## Ta5Mo4Co [#123]
DFT (r2SCAN) results
mass density: 13.78 g cm⁻³
energy relative to competing phases: 19 meV per atom
cohesive energy: 6.88 eV per atom
density of states at the Fermi energy: 0.66 per eV per atom

## Ta2V3Ge [P63/mmc], (11-21) surface
DFT (r2SCAN) results
surface energy σ: 2.57 J/m2